DFT results

According to r²SCAN, Ta5W2 (R-3m) has a shear modulus of 80 GPa and a Young's modulus of 214 GPa.
According to r2SCAN+rVV10, ThSiO4 (P21/c) has a shear modulus of 74 GPa and a Young's modulus of 193 GPa.
According to r2SCAN+rVV10, Pb3SnS4 (Pm-3m) has a shear modulus of 33 GPa and a Young's modulus of 83 GPa.
According to r2SCAN+rVV10, Li2TiF6 (P42/mnm) has a shear modulus of 33 GPa and a Young's modulus of 85 GPa.
According to GGA-PBEsol, Cr3Si-type Nb3Os has a shear modulus of 95 GPa and a Young's modulus of 253 GPa.
According to r2SCAN+rVV10, Y3Cu11 (Immm) has a shear modulus of 37 GPa and a Young's modulus of 100 GPa.
According to r2SCAN+rVV10, CsMo3Cl7 (P-31c) has a shear modulus of 7 GPa and a Young's modulus of 19 GPa.
According to r²SCAN, Sc4Ru3Ga (R-3m) has a shear modulus of 51 GPa and a Young's modulus of 137 GPa.
At the r²SCAN level, ordered Cd0.5Zn0.5Se (P-4m2) shows a shear modulus of 21 GPa and a Young's modulus of 56 GPa.
At the r²SCAN level, MgZnS2 (I-42d) shows a shear modulus of 27 GPa and a Young's modulus of 71 GPa.
At the r²SCAN level, Pd5Si2 (C2/c) shows a shear modulus of 33 GPa and a Young's modulus of 94 GPa.
At the r²SCAN level, ScTi2O5 (C2/c) shows a shear modulus of 88 GPa and a Young's modulus of 230 GPa.
According to r2SCAN+rVV10, ScNi4Zn (F-43m) has a shear modulus of 78 GPa and a Young's modulus of 204 GPa.
According to r2SCAN+rVV10, TiTe3 (titanium tritelluride) (P2_1/m) has a shear modulus of 17 GPa and a Young's modulus of 43 GPa.
At the r2SCAN+rVV10 level, Rb2(OH)Br (P21/m) shows a shear modulus of 8 GPa and a Young's modulus of 21 GPa.
At the r2SCAN+rVV10 level, LaScAl4 (R-3m) shows a shear modulus of 54 GPa and a Young's modulus of 133 GPa.
At the r²SCAN level, MgNb3O8 (Cm) shows a shear modulus of 50 GPa and a Young's modulus of 134 GPa.
At the r2SCAN+rVV10 level, Rb2CdSnTe4 (I-42m) shows a shear modulus of 12 GPa and a Young's modulus of 31 GPa.
According to r²SCAN, BiMg2O4 (Fd-3m) has a shear modulus of 43 GPa and a Young's modulus of 117 GPa.
At the r2SCAN+U+rVV10 level, ZnMnGeO4 (Pnma) shows a shear modulus of 49 GPa and a Young's modulus of 131 GPa.
According to GGA-PBEsol, Li4TaO5 (I4/m) has a shear modulus of 60 GPa and a Young's modulus of 149 GPa.
According to r²SCAN, Zn17W18TcN36 (Cm) has a shear modulus of 121 GPa and a Young's modulus of 319 GPa.
At the r2SCAN+rVV10 level, LaCO (C2/m) shows a shear modulus of 25 GPa and a Young's modulus of 68 GPa.
At the r²SCAN level, LuIn2 (Cmmm) shows a shear modulus of 40 GPa and a Young's modulus of 98 GPa.
According to r²SCAN, CaYMg6 (P4/mmm) has a shear modulus of 25 GPa and a Young's modulus of 62 GPa.
According to r²SCAN, NiMn31N32 (I4/mmm) has a shear modulus of 129 GPa and a Young's modulus of 321 GPa.
According to r2SCAN+rVV10, Sr2Ga2O5 (Pbca) has a shear modulus of 44 GPa and a Young's modulus of 114 GPa.
At the r2SCAN+rVV10 level, Sc2GeTe4 (C2/m) shows a shear modulus of 29 GPa and a Young's modulus of 69 GPa.
At the r²SCAN level, Cu7Au6 (R-3m) shows a shear modulus of 25 GPa and a Young's modulus of 71 GPa.
According to r²SCAN, SrRhCu (Imma) has a shear modulus of 33 GPa and a Young's modulus of 89 GPa.
At the r2SCAN+rVV10 level, MgGa2SnAs4 (I-42m) shows a shear modulus of 33 GPa and a Young's modulus of 84 GPa.
According to r2SCAN+U, AgV(SO4)2 (C2/m) has a shear modulus of 16 GPa and a Young's modulus of 43 GPa.